Simulation summary

GGA-PBE predicts that a (110)-oriented C15 ThMg$_{2}$ surface has a specific surface energy of 1.0 J m⁻².
r2SCAN+rVV10 gives a (001)-oriented alpha-ThSi$_{2}$ surface a specific surface energy of 1.2 J m⁻².
GGA-PBE predicts that a (001) slab of BaAg$_{2}$As$_{2}$ (barium silver arsenide) in I4/mmm has a specific surface energy of 0.5 J m⁻².
r2SCAN+rVV10 predicts that a (0001) slab of CsYZr$_{3}$N$_{5}$ (cesium yttrium zirconium nitride) in P6$_{3}$mc (another termination) has a specific surface energy of 1.2 J m⁻².
r2SCAN+D4 gives a (103)-oriented CuKrBr surface in P4/nmm a specific surface energy of 0.1 J m⁻².
r²SCAN predicts that a (021)-oriented AcThB$_{2}$C$_{2}$ surface in P$\bar{1}$ has a specific surface energy of 0.9 J m⁻².
r2SCAN+rVV10 gives a (001)-oriented Ba$_{2}$CuO$_{2}$I surface in C2/m a specific surface energy of 0.3 J m⁻².
r²SCAN gives a (21$\bar{3}$1) slab of LiY$_{2}$Rh$_{3}$ intermetallic in R$\bar{3}$m a specific surface energy of 1.5 J m⁻².
r2SCAN+rVV10 predicts that the (010) surface of ThNi in Cmcm has a specific surface energy of 1.2 J m⁻².
r2SCAN+rVV10 gives a (111) slab of LiPd$_{2}$CuH$_{2}$ (lithium palladium copper hydride) in Cmmm a specific surface energy of 1.1 J m⁻².
GGA-PBE predicts that a (0001) slab of Cs$_{2}$BaAu$_{3}$Sn$_{2}$ intermetallic in R$\bar{3}$m has a specific surface energy of 0.3 J m⁻².
r2SCAN+rVV10 predicts that a (10$\bar{1}$0) slab of BaCuSb (barium copper antimonide) in P6$_{3}$/mmc has a specific surface energy of 0.8 J m⁻².
GGA-PBE predicts that a (110) slab of CaYPd$_{2}$ intermetallic in Fm$\bar{3}$m has a specific surface energy of 0.8 J m⁻².
GGA-PBE gives a (100)-oriented C15b LaMgNi$_{4}$ surface (spin polarization neglected) a specific surface energy of 1.3 J m⁻².
r2SCAN+rVV10 predicts that the (10-1) surface of CsTlF2 in P21/c has a specific surface energy of 0.2 J m⁻².
GGA-PBE gives a (201) slab of Cs$_{3}$Cu$_{4}$Se$_{4}$ (cesium copper selenide) in C2/m a specific surface energy of 0.1 J m⁻².
r2SCAN+rVV10 gives a (010) slab of RbCoS$_{2}$ (rubidium cobalt sulfide) in C2/c a specific surface energy of 0.2 J m⁻².
r²SCAN gives the (10-13) surface of ThCuSi in P63/mmc a specific surface energy of 1.6 J m⁻².
GGA-PBE predicts that a (211) slab of PtIn$_{2}$ intermetallic in I4/mcm has a specific surface energy of 0.7 J m⁻².
GGA-PBE predicts that a (0001) slab of BaYAu$_{2}$Ge$_{2}$ (barium yttrium gold germanide) in P$\bar{6}$m2 has a specific surface energy of 0.6 J m⁻².
r²SCAN predicts that the (210) surface of AgCd in Pm-3m has a specific surface energy of 0.9 J m⁻².
r2SCAN+rVV10 predicts that a (10$\bar{1}$) slab of CsTl$_{2}$F$_{3}$ (cesium thallium fluoride) in P2$_{1}$/m has a specific surface energy of 0.2 J m⁻².
r²SCAN gives the (11-1) surface of AcCuC in C2/m a specific surface energy of 0.9 J m⁻².
r2SCAN+rVV10 gives a (0001) slab of BaPbTe$_{2}$ (barium lead telluride) in R$\bar{3}$m a specific surface energy of 0.5 J m⁻².